First-principles data

* AP-stacked bilayer CdCl<sub>2</sub> along the sliding path from AbC AcB to AbC BaC, sites lettered from the bottom, anions in capitals: LDA (remark: not checked against measurements) fixed lattice constant (a = a<sub>monolayer</sub>) 3.747 angstrom, change in electrostatic potential difference across the slab (vacuum above minus vacuum below) 16.9 mV, switchable vertical polarization in 2D (half the absolute difference in areal dipole density between the two states) 0.075 pC/m, E<sub>barrier</sub> for interlayer sliding 12.14 meV per unit cell, sliding energy barrier per unit area 0.999 meV Å⁻², interlayer shear strength 239 MPa
* HfSSe over HfS<sub>2</sub> (Se, Hf and S planes from the bottom up) under AbC AbC-to-AbC BcA sliding, sites lettered from the bottom, anions in capitals, strained to a common lattice: optB86b-vdW (remark: not checked against measurements) lattice parameter a 3.640 angstrom, change in electrostatic potential difference across the slab (vacuum above minus vacuum below) 32.0 mV, switchable vertical polarization in 2D (half the absolute difference in areal dipole density between the two states) 0.142 pC/m
* a bilayer of ZrSSe (Se-Zr-S from the bottom) on HfSe2 sliding from AbC AbC to AbC BcA stacking, sites lettered from the bottom, anions in capitals, strained to a common lattice: rev-vdW-DF2 (remark: not checked against measurements) lattice parameter a 3.723 angstrom, change in electrostatic potential difference across the slab (vacuum above minus vacuum below) 25.7 mV, switchable vertical polarization in 2D (half the absolute difference in areal dipole density between the two states) 0.114 pC/m
* a bilayer of SnSSe (S-Sn-Se from the bottom) sliding from AbC AbC to AbC BcA stacking, sites lettered from the bottom, anions in capitals: optB86b-vdW (remark: not checked against measurements) fixed lattice constant (a = a<sub>monolayer</sub>) 3.751 angstrom, change in electrostatic potential difference across the slab (vacuum above minus vacuum below) 88.2 mV, switchable vertical polarization in 2D (half the absolute difference in areal dipole density between the two states) 0.391 pC/m
* an α-In2Se3-type monolayer of AlGaSe2Te (Se-Al-Te-Ga-Se from the bottom), relaxed from a polar start, fourfold metal below and sixfold above: LDA (remark: not checked against measurements; the polar form is unstable; another form is lower than the polar one) lattice parameter a 3.785 angstrom
* a 4-layer stack of GaS in AbbA BaaB AccA CaaC stacking, sites lettered from the bottom, anions in capitals: rev-vdW-DF2 (remark: not checked against measurements) fixed lattice constant (a = a<sub>monolayer</sub>) 3.600 angstrom, electrostatic potential step Δφ across the slab (vacuum above minus below) -16.6 mV, 2D electric polarization along the upward surface normal -0.147 pC/m
* antiparallel bilayer of CdI2-type ZnBr2 on PtSe2 sliding from AbC AcB to AbC BaC stacking, sites lettered from the bottom, anions in capitals, strained to a common lattice: optB86b-vdW (remark: not checked against measurements) lattice parameter a 3.719 angstrom, change in electrostatic potential difference across the slab (vacuum above minus vacuum below) -94.6 mV, switchable vertical polarization in 2D (half the absolute difference in areal dipole density between the two states) 0.419 pC/m
* AgAlP<sub>2</sub>S<sub>6</sub> monolayer isostructural with monolayer CuInP<sub>2</sub>S<sub>6</sub>, relaxed from a polar start, dipole pointing up: LDA (remark: not checked against measurements; it has no polar well) lattice parameter a 5.921 angstrom, thickness d (outermost atomic plane to outermost atomic plane) 3.21 angstrom, electrostatic potential offset of the upper vacuum from the lower vacuum 0.000 V
* a parallel bilayer of GaSe sliding from AbbA BccB to AbbA CaaC stacking, at -2% biaxial strain, sites lettered from the bottom, anions in capitals: r2SCAN+rVV10 (remark: not checked against measurements) lattice constant (fixed at the monolayer value under this strain) 3.676 angstrom, change in electrostatic potential difference across the slab (vacuum above minus vacuum below) 34.7 mV, switchable vertical polarization in 2D (half the absolute difference in areal dipole density between the two states) 0.154 pC/m, interlayer binding energy 15.10 meV Å⁻², E<sub>barrier</sub> for interlayer sliding 12.21 meV per unit cell, sliding energy barrier per unit area 1.043 meV Å⁻²
* ZrSSe over ZrSe<sub>2</sub> (Se, Zr and S planes from the bottom up) under AbC AbC-to-AbC BcA sliding, sites lettered from the bottom, anions in capitals, strained to a common lattice: r2SCAN+rVV10 (remark: not checked against measurements) lattice parameter a 3.761 angstrom, isotropic in-plane strain imposed on the ZrSe<sub>2</sub> layer -0.80 %, ε<sub>biax</sub> of the ZrSSe (Se-Zr-S from the bottom) layer 0.75 %, magnitude of the vacuum-level difference across a freestanding ZrSSe layer on this lattice 0.086 V, change in electrostatic potential difference across the slab (vacuum above minus vacuum below) -0.3 mV, switchable vertical polarization in 2D (half the absolute difference in areal dipole density between the two states) 0.001 pC/m
* a bilayer of ZrSSe (S-Zr-Se from the bottom) on SnS2 sliding from AbC AcB to AbC BaC stacking, sites lettered from the bottom, anions in capitals, strained to a common lattice: r2SCAN+rVV10 (remark: not checked against measurements) lattice parameter a 3.692 angstrom, isotropic in-plane strain imposed on the SnS<sub>2</sub> layer 1.02 %, ε<sub>biax</sub> of the ZrSSe (S-Zr-Se from the bottom) layer -1.09 %, magnitude of the vacuum-level difference across a freestanding ZrSSe layer on this lattice 0.051 V, change in electrostatic potential difference across the slab (vacuum above minus vacuum below) -37.4 mV, switchable vertical polarization in 2D (half the absolute difference in areal dipole density between the two states) 0.166 pC/m
* SnSSe on ZrSe<sub>2</sub> with the S plane at the interface (S-Sn-Se upward), sliding from AbC AcB to AbC BaC stacking, sites lettered from the bottom, anions in capitals, strained to a common lattice: LDA (remark: not checked against measurements) lattice parameter a 3.702 angstrom
* bilayer of GaSe-type Ga2SeTe (Te-Ga-Ga-Se from the bottom) on SnSe2 sliding from AbC AccA to AbC BaaB stacking, sites lettered from the bottom, anions in capitals, strained to a common lattice: r2SCAN+rVV10 (remark: not checked against measurements) lattice parameter a 3.866 angstrom, isotropic in-plane strain imposed on the SnSe<sub>2</sub> layer 1.31 %, biaxial strain of the GaSe-type Ga2SeTe (Te-Ga-Ga-Se from the bottom) layer -1.25 %, magnitude of the electrostatic potential step across a lone GaSe-type Ga2SeTe layer on this lattice 0.339 V
* bilayer of GaSe-type Ga2SSe (S-Ga-Ga-Se from the bottom) on SnS2 sliding from AbC AbbA to AbC BccB stacking, sites lettered from the bottom, anions in capitals, strained to a common lattice: LDA (remark: not checked against measurements) lattice parameter a 3.620 angstrom, change in electrostatic potential difference across the slab (vacuum above minus vacuum below) 7.7 mV, switchable vertical polarization in 2D (half the absolute difference in areal dipole density between the two states) 0.034 pC/m, sliding energy barrier per cell from AbC AbbA stacking 18.68 meV per unit cell, interlayer sliding barrier per unit area leaving AbC AbbA stacking 1.647 meV Å⁻², sliding barrier per unit cell out of AbC BccB stacking 15.94 meV per unit cell
* PtSSe over ZrS<sub>2</sub> (Se, Pt and S planes from the bottom up) under AbC AbC-to-AbC BcA sliding, sites lettered from the bottom, anions in capitals, strained to a common lattice: rev-vdW-DF2 (remark: not checked against measurements) lattice parameter a 3.643 angstrom, change in electrostatic potential difference across the slab (vacuum above minus vacuum below) 31.3 mV, switchable vertical polarization in 2D (half the absolute difference in areal dipole density between the two states) 0.138 pC/m
* bilayer of WSSe (S-W-Se from the bottom) on WSSe (Se-W-S from the bottom) sliding from AbA BcB to AbA CaC stacking, under a vertical pressure of 8 GPa, sites lettered from the bottom, anions in capitals: r2SCAN+rVV10 (remark: not checked against measurements) fixed lattice constant (a = a<sub>monolayer</sub>) 3.237 angstrom, magnitude of the vacuum-level difference across a freestanding WSSe layer on this lattice 0.716 V, change in electrostatic potential difference across the slab (vacuum above minus vacuum below) 313.8 mV, switchable vertical polarization in 2D (half the absolute difference in areal dipole density between the two states) 1.389 pC/m, E<sub>barrier</sub> for interlayer sliding 57.10 meV per unit cell, sliding energy barrier per unit area 6.294 meV Å⁻²
* antiparallel bilayer of GaSe-type InTe sliding from AbbA BaaB to AbbA CbbC stacking, sites lettered from the bottom, anions in capitals: r2SCAN+rVV10 fixed lattice constant (a = a<sub>monolayer</sub>) 4.297 angstrom
* a bilayer of ZrSSe (Se-Zr-S from the bottom) on GaSe sliding from AbbA BaC to AbbA CbA stacking, sites lettered from the bottom, anions in capitals, strained to a common lattice: optB86b-vdW (remark: not checked against measurements) lattice parameter a 3.741 angstrom, change in electrostatic potential difference across the slab (vacuum above minus vacuum below) -68.3 mV, switchable vertical polarization in 2D (half the absolute difference in areal dipole density between the two states) 0.302 pC/m